Calculated properties

the dissociation of gas-phase HfCl(OH)⁺ into Hf(OH)⁺ and Cl was studied in ωB97M-V//ωB97X-D3(BJ) (remark: not checked against measurements; spin-contaminated), where its 0 K dissociation energy equals 4.44 eV.
CO⁺ formation by elimination of neutral RuF₂ from gas-phase RuF₂(CO)⁺ was studied in ωB97M-V//ωB97X-D3(BJ) (remark: not checked against measurements), where its 0 K dissociation energy equals 5.83 eV.